Computed values

According to MACE-MPA-0 (machine-learned potential), MgCd2Zn3O6 in Cm (-1.5% uniaxial strain along [001]) has an energy relative to the unstrained structure of 0.733 meV per atom and a σ (uniaxial, tension positive) of -1.114 GPa.
According to AM05, skutterudite IrSb₃ (-2.4% uniaxial strain along [111]) has an energy relative to the unstrained structure of 6.495 meV per atom and a σ (uniaxial, tension positive) of -3.425 GPa.
According to PET-OMat-S (machine-learned potential), trigonal Hf₃N₆Nb₂Si in P3̄m1 (+1.5% uniaxial strain along [11-20], other dimensions held) has an energy relative to the unstrained structure of 2.460 meV per atom and a σ (uniaxial, tension positive) of 4.643 GPa.
At the PET-MAD-S 1.6 (machine-learned potential) level, trigonal ordered ZnS₀.₅Se₀.₅ in P3m1 (-0.75% biaxial strain in the (0001) plane) shows an energy relative to the unstrained structure of 1.017 meV per atom and an avg. in-plane stress (+ = tension) of -1.034 GPa.
At the GGA-PBEsol level, tetragonal perovskite BaO₃Ti (+1.5% biaxial strain in the (001) plane, other dimensions held) shows an energy relative to the unstrained structure of 6.564 meV per atom and an avg. in-plane stress (+ = tension) of 5.715 GPa.
According to GGA-PBE, Ta2O5 in Cmmm (+3% uniaxial strain along [001]) has an energy relative to the unstrained structure of 24.51 meV per atom and a σ (uniaxial, tension positive) of 18.28 GPa.
According to EAM (force field), orthorhombic FeNiPdPt in Pmmm (-4.5% biaxial strain in the (010) plane, other dimensions held) has an energy relative to the unstrained structure of 75.58 meV per atom and an avg. in-plane stress (+ = tension) of -23.35 GPa.
According to PET-OMat-S (machine-learned potential), orthorhombic AuCuSn₈ in C222 (+1.5% shear strain between [100] and [001]) has an energy relative to the unstrained structure of 0.330 meV per atom and a tangential stress of 0.284 GPa.
At the PET-OMat-S (machine-learned potential) level, tetragonal CeLaSb₂Te₂ in P4mm (-0.5% uniaxial strain along [100]) shows an energy relative to the unstrained structure of 0.150 meV per atom and a σ (uniaxial, tension positive) of -0.330 GPa.
According to PET-MAD-S 1.6 (machine-learned potential), orthorhombic ordered AlAs₀.₇₅Sb₀.₂₅ in Pmm2 (-0.8% biaxial strain in the (100) plane) has an energy relative to the unstrained structure of 1.245 meV per atom and an avg. in-plane stress (+ = tension) of -1.045 GPa.
At the GFN1-xTB (tight binding) level, monoclinic ordered Ga₀.₇₅Al₀.₂₅P in Cm (+3% biaxial strain in the (001) plane) shows an energy relative to the unstrained structure of 14.84 meV per atom and an avg. in-plane stress (+ = tension) of 3.441 GPa.
According to GGA-PBE, trigonal Al₂CdHfO₆ in P3̄m1 (+3% biaxial strain in the (0001) plane) has an energy relative to the unstrained structure of 12.35 meV per atom and an avg. in-plane stress (+ = tension) of 5.750 GPa.